First-principles data

| formula | case | theory | remark | bond-averaged H-O ICOHP for added H atoms with O coordination number 1 [eV] | ICOBI bond index of the H–O bonds, averaged over added H with O coordination number 1 |
|---|---|---|---|---|---|
| a rearranged form of fluorinated monoclinic HfO2(-111), with F, after adsorbing 3.1 HF per nm² | 1.31 nm² cell | r²SCAN+rVV10 | a rebuilt layer, which a real surface needn't reach; from a provisional projection | -9.08 | 0.72 |
| hydroxylated tetragonal SrTiO3(001) (SrO termination, reconstructed) with Sr-Sr bridging OH and lattice OH, after adsorbing 3.3 HCl per nm² | 1.21 nm^2 surface supercell | r²SCAN+rVV10 | a rebuilt layer, which a real surface needn't reach; from a provisional projection | -9.02 | 0.75 |
| bare ZrO2(001) (monoclinic, rearranged, 8.4 HF adsorbed per nm²) | 1.07 nm^2 surface supercell | r²SCAN+rVV10 | a rebuilt layer, which a real surface needn't reach; from a provisional projection | -9.21 | 0.75 |